When Ga₄P₃Sb (I4̄2m) is calculated with r²SCAN+SOC, the calculated lowest direct bandgap is 1.161 eV. When NaAgCdGeSe4 (I-4) (-0.5% uniaxial strain along [100]) is calculated with HSE06 hybrid DFT, the cell parameter along the c axis is 10.79 Å, the density ρ is 4.729 g/cm^3, the mean distance to the closest neighbouring atom is 2.506 Å, the distance from cadmium to the closest atom in its first coordination shell is 2.664 Å, the distance from Cd to its farthest first-shell neighbor is 2.665 Å and the mean ε_trans is 0.225 %. When Ba₂SSe (R3̄m) (-2.4% uniaxial deformation along [0001]) is calculated with N12-SX, the calculated electronic band gap is 3.02 eV. When MgSbS₂Br (C2/m) is calculated with DFT (PBEsol), the polycrystalline transverse sound velocity is 2.444 km s⁻¹ and the θD^el is 284.7 K.